Calculated properties

formula, space group, theory, transverse speed of sound in a polycrystal [km/s], elastic Debye temperature [K]
Al2BPAs2, P3m1, r2SCAN, 3.797, 469.5
La3Au3Al4Ga2, "Cm, no. 8", PET-OMat-S (machine-learned potential), 2.225, 260.8
HfTe3Se, "Ama2, no. 40", r2SCAN, 1.885, 198.1
Ta12OsRu3, "I4/mmm, no. 139", PET-OMat-S (machine-learned potential), 2.329, 301.6
BaSr3N2FBr, P2/m, SevenNet-0+D3(BJ) (machine-learned potential), 2.208, 259.1
Y4N2S2Se, C2/m, PBEsol, 3.119, 373.5
TiTaNi2AlSi3, "Pmm2, no. 25", PBEsol, 3.462, 484.7
RuBiPb, "Fdd2, no. 43", PBEsol, 1.714, 198.6
Mg3La3Cu3As2P4, "Cm, no. 8", PET-MAD-S 1.6 (machine-learned potential), 2.897, 345.9
Ta4HfV3C6, "P1, no. 1", SevenNet-l3i5 (machine-learned potential), 2.948, 430.0
Ge2SnSiO8, P-1, rigid-ion Morse (force field), 4.907, 761.9
Ni2Pt2Ag5, "Immm, no. 71", EAM (force field), 1.896, 257.2
Ta4Pt4Al3In, P-43m, HSE06, 2.661, 333.6
Ga5SbAs2Se3, "Pmm2, no. 25", PET-OMAD-S (machine-learned potential), 2.114, 239.7
ordered LiTa2.5Nb0.5O8, "Pc, no. 7", PBEsol, 2.907, 427.5
MnMoP2, "P6_3/mmc, no. 194", PBEsol, 4.415, 618.5
Y8O5N, C222, MACE-MPA-0 (machine-learned potential), 3.256, 422.5
PtAuPdCu3, "I4/mmm, no. 139", PET-OMat-S (machine-learned potential), 1.812, 252.1
ordered Ga0.2Al0.8Sb, "I-4m2, no. 119", PBEsol, 2.558, 275.2
ordered Cs0.5K0.5InF3, "R3, no. 146", vdW-DF, 1.457, 176.0
ordered Ti2Ta0.5Nb0.5P, "Amm2, no. 38", r2SCAN, 3.645, 484.6
Nb2Co3Ir3, "Fmmm, no. 69", PET-OMat-S (machine-learned potential), 3.318, 457.4
ordered Zn0.75Hg0.25S0.5Se0.5, "C2, no. 5", Stillinger-Weber (force field), 2.327, 274.4
Pd10CdNi, C2/m, SevenNet-0 (machine-learned potential), 1.653, 223.7
Zr4TaNbSi4, P4/m, r2SCAN, 4.007, 506.5
ordered CuAlTe0.5Se0.5S, "P1, no. 1", PET-MAD-S 1.6+D3(BJ) (machine-learned potential), 2.588, 313.5
Mg2ZnBN3, "I4/mmm, no. 139", MACE-MPA-0 (machine-learned potential), 3.708, 557.5
La4PtNi3, "Pmm2, no. 25", PBEsol, 1.479, 176.2
ordered Ta0.5Nb2.5Cd2, "Cmmm, no. 65", PET-MAD-S 1.6 (machine-learned potential), 2.099, 261.1
ordered Cu2CdGeSe0.5S0.5Te3, "Cm, no. 8", MACE-MPA-0 (machine-learned potential), 1.720, 189.6
Na10AsPO8Te2, "P-4m2, no. 115", PBEsol, 2.349, 290.2
Co6Zn2CdSi3, "Cmmm, no. 65", r2SCAN, 3.452, 509.3